Calculated properties

tetragonal ordered Zr0.75Ti0.25O2 (I-42m) was studied in r2SCAN, where its ε∞ (r2SCAN) equals 5.26.

The (2 2 1) face of cubic zirconium trialuminide was studied in r2SCAN, where its workfunction equals 4.16 eV. Experimentally, ZrAl3 (phase not stated) has a work function of 3.31 eV (1400 K, approximate).

triclinic GaCsSO3Cl3F (P1) was studied in HSE06, where its calculated Eg equals 6.25 eV.

Within r2SCAN, the (1 0 3) face of tetragonal Pt2PbS3 (P4_12_12) is found to have a surface energy σ of 0.72 J/m2.

Within r2SCAN, orthorhombic TaZr3C4 (Cmmm) is found to have a net magnetic moment μ of 0.00 μ_B/atom.

monoclinic K2Cu2Se3O9 (C2/m) (temperature: 300) was studied in r2SCAN+U, where its 4-phonon to total scattering rate ratio τ_4ph⁻¹/τ_tot⁻¹ for heat-carrying modes (phonon BTE, r2SCAN+U, 300 K) equals 26.0 % and its MFP above which phonons contribute half of κL at 300 K from the Boltzmann transport equation with r²SCAN+U equals 4.3 nm.

tetragonal LaPb4KSe6 (I4_1/amd) was studied in r2SCAN+rVV10, where its bulk elastic modulus equals 46 GPa.

Within Boltzmann transport at a constant relaxation time (r2SCAN's bands fitted to HSE06's, with spin-orbit coupling), tetragonal CuKCl4 (I4/mcm) (temperature: 300, bands: hse06, doping: 19) is found to have a thermoelectric power from the band structure alone for 10¹⁹ holes/cm³ at 300 K of 532 uV/K, a transport effective mass at a hole density of 10¹⁹ cm⁻³ and 300 K of 4.81 m_0, a Fermi surface complexity factor at a hole concentration of 10¹⁹ cm⁻³ and 300 K of 1.5, a maximum p-type power factor at 300 K (τ = 10 fs) of 11.6 μW/(cm K²), a p-type PF_max (best axis, 300 K, τ = 10 fs) of 12.3 μW/(cm K²) and a best-to-worst-axis S²σ ratio at 300 K, at the hole concentration that maximizes the best-axis S²σ of 1.1.